First-principles data

Ni3 Pt1 Si4 in Pm, biaxial ε_∥ = -0.5%, (001) plane by LDA → density of states within about 0.2 eV of the Fermi level 0.294 states/eV per atom
Hf3 Si4 Zr1 in Pmm2 by PBEsol (remark: doubtful) → density of states within about 0.2 eV of the Fermi level 0.468 states/eV per atom
Co3 Fe4 Ni1 in P4/mmm, uniaxial strain ∥ [110]: +1% by WC → density of states within about 0.2 eV of the Fermi level 1.059 states/eV per atom, spin polarisation near the Fermi level -71.54 %, largest spin moment on one atom 2.783 μB
Cl2 Mo1 P2 W1 in P6̄m2 by LDA → density of states within about 0.2 eV of the Fermi level 0.712 states/eV per atom
C11b tungsten silicide, biaxial ε_∥ = -1%, (001) plane by revTPSS → density of states within about 0.2 eV of the Fermi level 0.088 states/eV per atom
Mo4 V1 in Fmmm, uniaxial strain ∥ [100]: -4.5% by LDA → density of states within about 0.2 eV of the Fermi level 0.608 states/eV per atom
B4 Ta1 Y1 in Pmmm by r2SCAN → density of states within about 0.2 eV of the Fermi level 0.115 states/eV per atom
Mo1 Re1 S2 Se2 in Cm, biaxial ε_∥ = +1%, (100) plane by optB88-vdW → density of states within about 0.2 eV of the Fermi level 0.446 states/eV per atom
Hf2 Nb1 in P3̄m1, under 1 GPa by PW91 → density of states within about 0.2 eV of the Fermi level 0.937 states/eV per atom
CdSe (cadmium(II) selenide) in Fm3̄m by LDA (remark: doubtful) → density of states within about 0.2 eV of the Fermi level 0.190 states/eV per atom
Re1 S4 W1, 2D sheet by PBEsol → density of states within about 0.2 eV of the Fermi level 0.474 states/eV per atom
Ba2PbSnO6 in P4/mmm, +0.75% uniaxial strain along [100] by PBE (remark: doubtful) → density of states within about 0.2 eV of the Fermi level 0.059 states/eV per atom
PbSi3CGe3 in R3m by WC → density of states within about 0.2 eV of the Fermi level 0.209 states/eV per atom
Re1 S3 Se1 W1 in P3m1 by PBE+D3(BJ) → density of states within about 0.2 eV of the Fermi level 0.484 states/eV per atom, spin polarisation near the Fermi level 15.91 %, largest spin moment on one atom 0.386 μB
Ge2 O6 Ta1 Ti1 in Fm3̄m, under 16 GPa by PBEsol → density of states within about 0.2 eV of the Fermi level 0.397 states/eV per atom
Bi1 Sb1 Se3 in R3m by vdW-DF-cx → density of states within about 0.2 eV of the Fermi level 0.211 states/eV per atom
O6 Pb1 Ru1 Sr2 in I4/m by r2SCAN → density of states within about 0.2 eV of the Fermi level 0.183 states/eV per atom, spin polarisation near the Fermi level 10.84 %, largest spin moment on one atom 1.964 μB
Pd2 Se1 Te1 in P6̄m2 by PBE → density of states within about 0.2 eV of the Fermi level 0.550 states/eV per atom
C1 N1 Ti2 in P4/mmm by PBE → density of states within about 0.2 eV of the Fermi level 0.322 states/eV per atom, mean Fermi velocity 5.906 10⁵ m/s
C2 Co1 Lu2 Rh1 in Pmmm, biaxial ε_∥ = -1.5%, (100) plane by PBEsol → density of states within about 0.2 eV of the Fermi level 0.502 states/eV per atom, energy relative to the unstrained cell 8.437 meV/atom, mean in-plane stress, positive in tension -6.442 GPa
C3 Nb1 Ta1 Ti1 in I4mm by RPBE → density of states within about 0.2 eV of the Fermi level 0.343 states/eV per atom
C3 Ge1 Pb4 in P4̄m2, biaxial ε_∥ = +2%, (001) plane by r²SCAN+D3(BJ) → density of states within about 0.2 eV of the Fermi level 0.214 states/eV per atom
Nb5C2N3 in R-3m, +1.2% biaxial strain in the (0001) plane by rSCAN → density of states within about 0.2 eV of the Fermi level 0.425 states/eV per atom
La1 Pt3 in Pm3̄m by PBEsol → density of states within about 0.2 eV of the Fermi level 0.608 states/eV per atom, mean Fermi velocity 4.353 10⁵ m/s